Simulation summary

Cl4MgZn, sheet / SCAN / valence band maximum below the vacuum level: 8.37 eV
PtS4Sn, sheet, +2% biaxial strain in its plane / TPSS / valence band maximum below the vacuum level: 6.34 eV
Bi2SeTe2, sheet / DFT (PBEsol) (remark: doubtful) / valence band maximum below the vacuum level: 5.38 eV
AgP2BiS6, sheet / r2SCAN meta-GGA (remark: doubtful) / valence band maximum below the vacuum level: 6.47 eV
PbS2Se2Sn3, sheet, +4.5% biaxial strain in its plane / r2SCAN meta-GGA (remark: doubtful) / valence band maximum below the vacuum level: 4.75 eV
Bi2PbSe4, sheet, +3% uniaxial strain in its plane, at right angles to a shortest lattice vector, other dimensions held / HSE06@PBE / valence band maximum below the vacuum level: 6.30 eV
Hf2S3Se5Sn2, sheet / DFT-LDA / valence band maximum below the vacuum level: 6.26 eV
SnSSe, sheet / HSE03 (remark: doubtful) / valence band maximum below the vacuum level: 6.72 eV
tungsten telluride, sheet, +0.75% biaxial strain in its plane / PBE+SOC / valence band maximum below the vacuum level: 4.43 eV
MoTe8W3, sheet / HSEsol / valence band maximum below the vacuum level: 5.12 eV
gallium(II) selenide, sheet / r2SCAN meta-GGA / valence band maximum below the vacuum level: 6.07 eV
WMoS4, sheet, -1.5% biaxial strain in its plane / DFT (PBE) / valence band maximum below the vacuum level: 5.74 eV
GeS2Sn, sheet / DFT (PBE) / valence band maximum below the vacuum level: 4.80 eV
Al2SSe, sheet / HSE06@PBE (remark: doubtful) / valence band maximum below the vacuum level: 6.57 eV
molybdenum(IV) selenide, sheet, +1.5% biaxial strain in its plane / DFT (PBE) / valence band maximum below the vacuum level: 5.40 eV
stannous oxide, sheet / DFT (PBEsol) / valence band maximum below the vacuum level: 5.51 eV
MoS5SeW2, sheet / DFT (PBE) (remark: doubtful) / valence band maximum below the vacuum level: 5.79 eV
silver(I) bromide, sheet / PBEsol+D3(BJ) / valence band maximum below the vacuum level: 6.34 eV
indium monoiodide, sheet / RPBE / valence band maximum below the vacuum level: 4.69 eV
MoSSe, sheet / DFT-LDA (remark: doubtful) / valence band maximum below the vacuum level: 6.20 eV
GeSe, sheet, +1.5% biaxial strain in its plane / DFT (PBE) / valence band maximum below the vacuum level: 4.73 eV
BiBr4Li, sheet / DFT (PBEsol) / valence band maximum below the vacuum level: 6.97 eV
In3Al2GaSe4Te2, sheet / PBE+D4 / valence band maximum below the vacuum level: 5.55 eV
GeSSe7Sn3, sheet, -1% biaxial strain in its plane / DFT (PBE) (remark: doubtful) / valence band maximum below the vacuum level: 5.88 eV
copper indium selenide, sheet / SCAN / valence band maximum below the vacuum level: 5.43 eV
BiSb5Te9, sheet, +0.5% uniaxial strain along a shortest lattice vector / DFT (PBE) / valence band maximum below the vacuum level: 5.08 eV
GaInSe2, sheet / DFT-LDA (remark: doubtful) / valence band maximum below the vacuum level: 6.21 eV
InGa5Te6, sheet / DFT (PBEsol) / valence band maximum below the vacuum level: 5.01 eV
S4SnZr, sheet / r2SCAN meta-GGA / valence band maximum below the vacuum level: 6.93 eV
Ga4S2SeTe, sheet / r2SCAN+D3(BJ) (remark: doubtful) / valence band maximum below the vacuum level: 5.51 eV
HgSbSeS2, sheet, +0.8% biaxial strain in its plane / DFT (PBEsol) / valence band maximum below the vacuum level: 5.88 eV
indium monochloride, sheet / HSE06@PBE / valence band maximum below the vacuum level: 5.66 eV